Calculated properties

GGA-PBEsol predicts that the (110) tetragonal CaLa4Zn5 surface [P4/mmm, #123] (d_slab = 7.8 Å) has an electronic DOS in a window of about ±0.2 eV centered on the Fermi energy of 0.924 states/eV per atom.
GAM predicts that a neutral C vacancy defect (VC) (site 1 of 2) in monoclinic Zr8C3N2 [C2/m, #12] (cell size N_atoms = 26) has an electronic DOS in a window of about ±0.4 eV centered on the Fermi energy of 0.526 states/eV per atom.
TM gives the (010) orthorhombic MgCd2STe2 surface [Imm2, #44] (d_slab = 19.9 Å) (remark: doubtful: it includes the strain energy of another functional's geometry) a γ_surf of 0.3 J/m2.
r²SCAN gives Ru substituting for Co (site 1 of 4) in Fe8Co7Ni [Fmmm] (1 in 14) an a of 8.069 Å, a b lattice parameter of 8.066 Å, a c-axis length of 11.38 Å, an average nearest-neighbor distance at the 8-coordinate dopant site of 2.507 Å and a relative change in volume per atom of 1.159 %.
PET-MAD-S 1.6 (machine-learned potential) predicts that Au2CuSn3 [P6322] has an incompressibility of 81 GPa.
r²SCAN gives the (010) orthorhombic Bi2S2Se surface [Immm, #71] (d_slab = 5.5 Å) an IP of 5.5 eV.
GGA-PBEsol gives CrZnSF5 [P1] (remark: doubtful) a calculated largest eigenvalue gap in the neighborhood of the Fermi level of 0.799 eV.
r²SCAN+D3(BJ)-ATM gives tetragonal Sc3AlAs4S16 [I-4, #82] an electron effective mass of 0.81 mₑ.
r²SCAN gives rhombohedral Zr3N2 [R3m, #160] an electronic DOS in a window of about ±0.2 eV centered on the Fermi energy of 0.706 states/eV per atom.
GGA-PBEsol gives the (010) monoclinic Ca3Cu4Si2 surface [C2/m, #12] (d_slab = 4.0 Å) a γ_surf of 1.1 J/m2.
HSE predicts that substitutional Ti on the Nb site (TiNb) in tetragonal Hf2NbSb [P4/mmm, #123] (on 1 of 8 sublattice sites) has an energy of substitution of 0.2 eV.
r²SCAN predicts that monoclinic ordered Cs0.5Rb0.5CdP [C2/m, #12] has a directionally averaged hole effective mass (harmonic mean) of 0.133 mₑ.
GGA-PBEsol gives substitutional Sn on the Al site (SnAl) in orthorhombic Ni5Al [Cmmm, #65] (on 1 of 6 sublattice sites) an a of 3.546 Å, a b lattice parameter of 10.51 Å, a c-axis length of 3.503 Å, an average nearest-neighbor distance at the 12-coordinate dopant site of 2.550 Å and a relative change in volume per atom of 1.688 %.
HSE predicts that the (100) tetragonal Zr4RhGa surface [I422, #97] (d_slab = 6.6 Å) has an electronic DOS in a window of about ±0.2 eV centered on the Fermi energy of 0.606 states/eV per atom.
HSE predicts that a neutral C vacancy defect (VC) in cubic TiNb3CN3 [Pm-3m, #221] (32-atom cell, chemical potentials of the pure elements) (remark: doubtful: it includes the strain energy of another functional's geometry) has an E_form of -0.1 eV.
r²SCAN gives the (11-20) rhombohedral Ti2Ru4PtAl3 surface [R3m, #160] (d_slab = 4.3 Å) an electronic DOS in a window of about ±0.2 eV centered on the Fermi energy of 0.709 states/eV per atom.
GW (G0W0 from r²SCAN) predicts that the (10-10) trigonal ScAl5N6 surface [P31m, #157] (d_slab = 4.8 Å) has a calculated E_gap of 4.4 eV.
GGA-PBEsol predicts that the (110) surface of Fe2Ni3Cu [P4/mmm] (10.5 Å film) has a γ_surf of 2.6 J/m2.
HSE gives the (001) orthorhombic Mn5Ga6 surface [Immm, #71] (d_slab = 17.7 Å) an electronic DOS in a window of about ±0.2 eV centered on the Fermi energy of 0.315 states/eV per atom, a degree of spin polarisation around E_F of -31.12 % and a largest atomic spin magnetic moment of 4.244 μ_B.
TPSS gives a sheet of BiSeBr [P3m1] (4 layers) an electron effective mass of 0.26 mₑ.
PET-MAD-S 1.6 (machine-learned potential) gives monoclinic Pd2AlS3 [Cm, #8] a heat of formation of -0.7 eV/atom.
r²SCAN gives the (11-20) trigonal KLiRhF6 surface [P312, #149] (d_slab = 10.5 Å) a net magnetization of 0.1 Bohr magnetons per atom.
GGA-PBEsol gives a neutral Ni-on-Sb antisite (site 2 of 3) in Nb3Ni5Sb5 [C2] (26-atom cell, from the pure elements) an E_form of 3.6 eV.
GGA-PBEsol predicts that substitutional La on the Ca site (LaCa) in hexagonal CaPd3Au2 [P6/mmm, #191] (on 1 of 6 sublattice sites) has an electronic DOS in a window of about ±0.4 eV centered on the Fermi energy of 0.546 states/eV per atom.